Pb₆HgSe₇ [I4/mmm, tetragonal] / GFN1-xTB (tight binding) (remark: without LO-TO splitting) / top zone-centre optical mode: 181 1/cm
RbY₂TlSe₄ [P6̄m2, hexagonal] / PET-OMat-S (machine-learned potential) / volume per atom: 30.3 Å3/atom
Cu₆SnWSe₄S₄ [Imm2, orthorhombic] / GGA-PBEsol / calculated bandgap: 0.15 eV
GaAsSSe3 [P1] / HSE / lowest zone-center optical phonon frequency (negative if imaginary): 49.04 1/cm
RbKSc₂S₄ [P6̄m2, hexagonal] / RPA@r2SCAN / enthalpy of formation: -2.09 eV atom⁻¹
MoNbS₂Se₂ [P6̄m2, hexagonal], cell parameters taken from MoVS₂Se₂ / HSE06+D3(BJ) / DOS near EF (about ±0.2 eV): 0.372 states/eV per atom
HfTi₅C₃ [P31m, trigonal] / PET-OMAD-S (machine-learned potential) / VRH shear modulus G: 80.94 GPa / Young's modulus (Voigt–Reuss–Hill average): 203.0 GPa / elastic tensor component C11: 319.4 GPa / elastic tensor component C12: 66.39 GPa / elastic tensor component C13: 46.59 GPa / elastic tensor component C33: 284.8 GPa
ZrSn2S4Se2 [P3m1] / rVV10 / volume per atom: 24.5 Å3/atom